Relaxed structures from a DFT study of a free-standing (101) film of 6 cation layers cut from polar orthorhombic (Pmn21) HfO2; indexed on a 3.4 × 5.1 × 3.8 Å cell, with 1 × (F⁻ added on the positive face and O replaced by F on the negative face) per 26 Å² cell

They can include metastable forms, forms that only their symmetry keeps from distorting, and reference structures, such as a clean host or a free molecule. Many lattices were held, and may come from another functional. Learned potentials proposed many of the starting structures, and made any amorphous part.

A film (2 F, 12 Hf and 23 O atoms), relaxed in r2SCAN+rVV10:
37
Lattice="5.0933 0 0 0 5.1313 0 0 0 29" pbc="T T F"
F 3.445 2.76 6.995
O 0.876 2.47 7.087
Hf 2.025 3.61 8.247
Hf 4.712 1.514 8.253
O 2.945 0.377 8.784
O 0.417 4.806 8.877
O 3.532 2.783 9.488
O 0.97 2.37 9.578
Hf 2.46 1.328 10.731
Hf 4.984 3.801 10.777
O 0.8 0.365 11.505
O 3.331 4.77 11.495
O 3.876 2.307 11.964
O 1.33 2.829 11.988
Hf 0.217 1.368 13.292
Hf 2.754 3.762 13.301
O 3.681 0.358 14.046
O 1.135 4.776 14.056
O 1.648 2.307 14.493
O 4.194 2.817 14.5
Hf 3.057 1.347 15.827
Hf 0.508 3.796 15.822
O 1.399 0.397 16.568
O 3.946 4.748 16.563
O 1.935 2.837 17.012
O 4.477 2.325 17.068
Hf 0.803 1.362 18.355
Hf 3.369 3.729 18.377
O 4.191 0.363 18.993
O 1.629 4.716 19.007
O 2.283 2.259 19.498
O 4.814 2.787 19.717
Hf 3.647 1.178 20.81
Hf 1.213 3.894 20.821
O 2.98 4.558 21.264
O 0.323 0.431 21.402
F 2.266 2.275 22.005

A film (2 F, 12 Hf and 23 O atoms), relaxed in r2SCAN+rVV10:
37
Lattice="5.0933 0 0 0 5.1313 0 0 0 29" pbc="T T F"
F 3.43 2.806 6.993
O 0.862 2.528 7.084
Hf 2.013 3.666 8.245
Hf 4.7 1.57 8.252
O 2.934 0.432 8.784
O 0.406 4.863 8.873
O 3.521 2.84 9.486
O 0.959 2.427 9.576
Hf 2.448 1.386 10.73
Hf 4.972 3.859 10.775
O 0.788 0.423 11.503
O 3.32 4.828 11.495
O 3.864 2.366 11.963
O 1.317 2.888 11.987
Hf 0.203 1.427 13.292
Hf 2.74 3.822 13.301
O 3.666 0.418 14.047
O 1.121 4.835 14.057
O 1.633 2.367 14.493
O 4.179 2.877 14.501
Hf 3.041 1.408 15.83
Hf 0.492 3.858 15.824
O 1.383 0.458 16.572
O 3.931 4.81 16.566
O 1.917 2.899 17.014
O 4.46 2.385 17.071
Hf 0.786 1.424 18.361
Hf 3.353 3.79 18.38
O 4.176 0.423 19
O 1.617 4.781 19.015
O 2.266 2.323 19.501
O 4.797 2.851 19.721
Hf 3.629 1.241 20.816
Hf 1.195 3.959 20.827
O 2.958 4.627 21.284
O 0.304 0.494 21.409
F 2.244 2.34 22.007
